r2SCAN+rVV10 run on pristine (001) facet of m-HfO2, surface Hf atom (bonded to 4 O, and to O of the adsorbate; 0.9 Å below the adsorbate-free surface's top heavy atom) beside reacted Si(OEt)4 (split into C6H15O3Si (on Hf and O) and C2H5O (on Hf)), surface coverage 0.95 nm⁻² (remark: the surface is metastable, as it has a lower form; other products may be lower) finished: shortest bond length Hf-O = 1.90 Å, longest bond length Hf-O = 2.08 Å, bond length Hf-O (to the adsorbate) = 2.26 Å